DFT results

## bare W(110) slab, reaction [C5H4N]* + Hf(MeCp)2Me(OMe) → Me* + [C5H4N]Hf(MeCp)2(OMe)* (Hf(MeCp)2Me(OMe) = methoxo(methyl)bis(methylcyclopentadienyl)hafnium) at a full inhibitor layer of pyridine (bound by pyridine → C5H4N* + ½ H2; 4.7 per nm²), less one molecule per cell,, 1.48 nm² periodic slab model
optB88-vdW//r2SCAN+rVV10 results
remark: not checked against measurements; the top may be a constrained point on the way into the layer
ETS − E(separated reactants): 0.28 eV

## amorphous HfO₂ with 6.7 OH/nm², reaction MoO2Cl2 → MoO2Cl* + Cl* at a full inhibitor layer of ethanol (bound by EtOH + OH* → C2H5O* + H2O; 5.9 per nm²), 1.19 nm² periodic slab model
rev-vdW-DF2//r2SCAN+rVV10 results
remark: not checked against measurements; one patch of a glass that a learned potential made
ETS − E(separated reactants): 0.83 eV
activation barrier from the adsorbed state: 1.29 eV
ΔE‡ shift of the TS level by the inhibitor (inhibited − uninhibited, best site on each): 2.17 eV
reaction energy from the separated reactants to the adsorbed products: 0.73 eV

## bare a-Al₂O₃, reaction O-[C4H12NSi]* + MoO2Cl2 → O-MoOCl2(O[C4H12NSi])* at a full inhibitor layer of (dimethylamino)trimethylsilane (bound by SiMe3(NMe2) → SiC4H12N* + CH3*; 0.9 per nm²), 1.11 nm² periodic slab model
r2SCAN+rVV10 results
remark: not checked against measurements; an unconfirmed saddle; one patch of a glass that a learned potential made
ETS − E(separated reactants): 0.95 eV
activation barrier from the adsorbed state: 2.72 eV

## amorphous SiO2 with 4.1 OH per nm², reaction O-H* + GeH4 → O-GeH3* + H2, 1.45 nm² cell
ωB97M-V//r2SCAN+rVV10 with a CCSD(T) cluster correction results
remark: r2SCAN+rVV10 missed its lab check on barriers; one patch of a glass that a learned potential made; the slab has a lower form
ETS − E(separated reactants): 1.56 eV

## bare Mo(110) slab, reaction [C4H9S]* + Mo(C6H6)2 → [C4H9S]Mo(C6H6)* + C6H6 at a full inhibitor layer of butanethiol (bound by BuSH → C4H9S* + ½ H2; 5.9 per nm²), 1.54 nm² periodic slab model
r2SCAN+rVV10 results
remark: not checked against measurements; a structure isn't fully relaxed; from a constrained structure, not a true saddle
ETS − E(separated reactants): 6.49 eV
activation barrier from the adsorbed state: 6.86 eV

## bare Ru(0001) slab, reaction [C4H7O]* + Hf(MeCp)2Me(OMe) → Me* + [C4H7O]Hf(MeCp)2(OMe)* (Hf(MeCp)2Me(OMe) = methoxo(methyl)bis(methylcyclopentadienyl)hafnium) at a full inhibitor layer of butanal (bound by butanal → C4H7O* + ½ H2; 3.8 per nm²), less one molecule per cell,, 1.57 nm² periodic slab model
r2SCAN+rVV10 results
remark: not checked against measurements; an unconfirmed saddle
ETS − E(separated reactants): -0.32 eV
activation barrier from the adsorbed state: 0.87 eV

## clean TiN (100) facet, reaction [C4H9N]H* + Ru(EtCp)2 → [C4H9N]Ru(EtCp)* + EtCpH (Ru(EtCp)2 = bis(ethylcyclopentadienyl)ruthenium) at a full inhibitor layer of butylamine (bound by BuNH2 → C4H10N* + ½ H2; 5.6 per nm²), 1.78 nm² periodic slab model
rev-vdW-DF2//r2SCAN+rVV10 results
remark: not checked against measurements; a structure isn't fully relaxed; from a constrained structure, not a true saddle
ETS − E(separated reactants): 7.16 eV

## amorphous Si₃N₄ with 4.3×10¹⁴ cm⁻² NH₂ and 4.3×10¹⁴ cm⁻² NH, reaction Ru(tmm)(CO)3 → Ru(tmm)(CO)2* + CO (Ru(tmm)(CO)3 = tricarbonyl(trimethylenemethane)ruthenium) at a full inhibitor layer of CF3COOH (bound by CF3COOH + NH2* → C2O2F3* + NH3; 3.4 per nm²), 1.16 nm² periodic slab model
HSE06-D3(BJ)//r2SCAN+rVV10 results
remark: not checked against measurements; its edge-sharing tetrahedra may be unusually reactive; one patch of a glass that a learned potential made; the slab has a lower form
ETS − E(separated reactants): 1.98 eV
activation barrier from the adsorbed state: 2.42 eV
ΔE‡ shift of the TS level by the inhibitor (inhibited − uninhibited, best site on each): 1.14 eV
reaction energy from the separated reactants to the adsorbed products: 1.65 eV
reaction energy from the separated reactants to the separated products: 1.77 eV

## amorphous RuO₂ film on Ru(0001) bearing 3.8 OH/nm² (model of the native oxide on Ru), reaction HfCl4 → HfCl3* + Cl*, 1.57 nm² periodic slab model
r2SCAN+rVV10 results
remark: this method missed its lab check on barriers; from a constrained structure, not a true saddle; one patch of a glass that a learned potential made
ETS − E(separated reactants): -2.20 eV